Calculated properties

| Compound | Space group | Case | Theory | Remark | Result |
|---|---|---|---|---|---|
| Ge–Ge bond scission in the Ge model cluster GeH₂(GeH₃)–GeH₃ by F⁻(aq) | - | 2 further explicit waters, etchant at 1 mol/L, direct path with no adduct | ωB97M-V/SMD//B3LYP-D4 | this method missed its lab check; ωB97M-V's barriers for Ge and SiGe are far above those from measured etch rates | Gibbs free energy barrier at 25 °C (largest rise from the reactants or any preceding minimum) 141.9 kJ/mol; lg(k/s⁻¹) per bond from Eyring theory at 25 °C and c(etchant) = 1 mol/L -12.1; Eyring log(k2/M⁻¹ s⁻¹) per bond at 25 °C and infinite dilution -12.1 |
| NiSi₂ | No. 225 | V_Si–H complex, H next to 1 Ni and 1 Si | DFT (r2SCAN) | - | partial charge on hydrogen from Bader analysis -0.38 e; H Bader volume 5.4 Å3 |
| protolysis of Rh(EtCp)(CO)2 with CH₃CH₂OH in the gas phase, yielding Rh(CH₃CH₂O)(CO)₂ + EtCpH | - | EtCpH: 1-ethylcyclopentadiene | PBE0-D3(BJ)//ωB97X-D3(BJ) | the same calculation in ωB97M-V missed its lab check on transition metals' reaction enthalpies | heat of reaction ΔH at 298 K 150.2 kJ/mol |
| O_i near the a-Al₂O₃/bixbyite In₂O₃(001) interface | - | 2.7 Å into the amorphous Al2O3 from interface 2, bonded to 1 Al + 1 In + 1 O at charge +2, bonded to 2 Al + 2 In at charge -2 | hybrid DFT (HSE06) | one site in one model; one charge is only metastable; the defect moves or rebonds away from this site; not converged with the cell's size; its depth differs with its charge; this method missed its lab check; includes rebonding | total mass-weighted displacement, 0/-1 9.8 amu^½ Å |
| wurtzite AlN | - | Cr incorporated on the Al sublattice (Cr_Al), charge 0, spin 3/2, about Cs symmetry, nucleus: Al with 4 N at 1.89 to 1.90 Å, 3.13 Å from the atom with the most spin | r²SCAN on HSE06 geometries | - | e²qQ/h of ²⁷Al 2.04 MHz; Voronoi spin population of the atom 0.007 electrons |
| sublimation Ga2(tBu)4(CH5N2)2(s) → Ga2(tBu)4(CH5N2)2(g) (CH5N2 has SMILES C[N-]N) | - | molecular crystal, space group P21/c, 2 formula units per primitive cell, hypothetical packing copied from the Al analogue, an ordered model of a disordered crystal | rev-vdW-DF2 | this method missed its lab check on differences between like compounds; probably too high, as the crystal has no thermal expansion or disorder | ΔS_subl (T = 298 K, P = 1 bar) 235 J/(mol K) |
| the gas-phase dissociation TiF4(OH2) → TiF3(OH2) + F | - | - | CCSD(T)//ωB97X-D3(BJ) | not checked against measurements; some of this molecule's thresholds have a large triples correction | D_0 5.52 eV |
| the aqueous cleavage of the Si-N bond of Si(NH2)2-NH in the ring Si(NH2)2NH(SiH2NH)3 (a cluster model of silicon nitride) by F⁻ | - | 3 further explicit waters, etchant at 1 mol/L, associative path | LC-ωPBE-D3(BJ)/SMD//B3LYP-D4 | this method missed its lab check; ωB97M-V's Si-N barriers are far below those from measured etch rates | Gibbs free energy barrier at 25 °C (largest rise from the reactants or any preceding minimum) 92.6 kJ/mol; lg(k/s⁻¹) per bond from Eyring theory at 25 °C and c(etchant) = 1 mol/L -3.4 |